Computed values

4H-SiC (P63mc) doped with beryllium to 1.3×10²¹ cm⁻³ (2.78% of the silicon sites), ordered neutral h-site dopants, 4 C neighbors, undoped-host lattice (r2SCAN), site sym. 3m, w/o SOC / DFT (r2SCAN) (remark: the same calculation in HSE06 missed its lab check; another form is close in energy, and other methods may prefer it) / computed hole-induced band gap change in the pristine host (jellium model, equal carrier density) 0.066 eV / m*_opt (undoped host + jellium, same hole concentration) 1.14 m₀ / unscreened ħω_p (undoped host, same hole concentration in jellium) 1.81 eV
GaSb (F-43m) at a substitutional Ca doping level of 5.5×10²⁰ cm⁻³ (Ga-site dopant fraction x = 3.12%), periodic charge-neutral dopants, lattice of the undoped crystal from vdW-corrected r2SCAN (rVV10), site point group 3m, no spin-orbit coupling / DFT (r2SCAN) (remark: the same calculation in HSE06 missed its lab check; another form is close in energy, and other methods may prefer it) / computed hole-induced band gap change in the pristine host (jellium model, equal carrier density) 0.001 eV / blue shift of the absorption edge of the undoped host at the same hole concentration in jellium 0.487 eV / m*_opt (undoped host + jellium, same hole concentration) 0.321 m₀ / unscreened ħω_p (undoped host, same hole concentration in jellium) 1.54 eV
GaP (F-43m) at a substitutional S doping level of 7.7×10²⁰ cm⁻³ (P-site dopant fraction x = 3.12%), neutral dopants in a periodic supercell, undoped r2SCAN lattice parameters, without SOC / LAK on r2SCAN geometries (remark: the same calculation in HSE06 missed its lab check) / computed shift in band-gap energy when the undoped host is given as many electrons, balanced by a uniform positive background charge 0.000 eV
heavily silicon-doped GaAlAs₂ (P-4m2) with 12.5% gallium-site substitution (1.4×10²¹ cm⁻³), chemically ordered alloy, periodic neutral impurities, r2SCAN lattice of the undoped host, spin-orbit coupling neglected / LAK on r2SCAN geometries (remark: the same calculation in HSE06 missed its lab check) / computed shift in band-gap energy when the undoped host is given as many electrons, balanced by a uniform positive background charge -0.005 eV
CdTe (F-43m) at a substitutional As doping level of 4.5×10²⁰ cm⁻³ (Te-site dopant fraction x = 3.12%), neutral dopants in a periodic supercell, lattice constants fixed at the undoped r2SCAN+rVV10 values, without SOC / DFT (r2SCAN) (remark: the same calculation in HSE06 missed its lab check) / computed hole-induced band gap change in the pristine host (jellium model, equal carrier density) 0.014 eV / blue shift of the absorption edge of the undoped host at the same hole concentration in jellium 0.261 eV / m*_opt (undoped host + jellium, same hole concentration) 0.617 m₀ / unscreened ħω_p (undoped host, same hole concentration in jellium) 1.00 eV
BP (F-43m) at a substitutional Ge doping level of 6.7×10²⁰ cm⁻³ (B-site dopant fraction x = 1.56%), neutral dopants in a periodic supercell, undoped r2SCAN lattice parameters, without SOC / DFT (r2SCAN) (remark: the same calculation in HSE06 missed its lab check) / computed shift in band-gap energy when the undoped host is given as many electrons, balanced by a uniform positive background charge -0.005 eV / electron effective mass from the plasma frequency (undoped host in jellium, same n) 0.376 m₀ / unscreened ωp of the jellium-compensated pristine host at equal electron concentration 1.57 eV
GaP (F-43m) with Zn on 3.12% of the Ga sites (7.7×10²⁰ cm⁻³), periodic array of neutral dopants, at the undoped r2SCAN lattice, no spin-orbit coupling / HSE06 on r2SCAN geometries (remark: this method missed its lab check) / computed hole-induced band gap change in the pristine host (jellium model, equal carrier density) 0.001 eV / m*_opt (undoped host + jellium, same hole concentration) 0.449 m₀ / unscreened ħω_p (undoped host, same hole concentration in jellium) 1.54 eV
selenium-doped c-BN (F-43m) (Se on 3.12% of N sites, 2.7×10²¹ Se atoms per cm³), neutral dopants in a periodic supercell, undoped r2SCAN lattice parameters, without SOC / HSE06 on r2SCAN geometries (remark: this method missed its lab check) / computed shift in band-gap energy when the undoped host is given as many electrons, balanced by a uniform positive background charge -0.117 eV / electron effective mass from the plasma frequency (undoped host in jellium, same n) 0.420 m₀ / unscreened ωp of the jellium-compensated pristine host at equal electron concentration 2.95 eV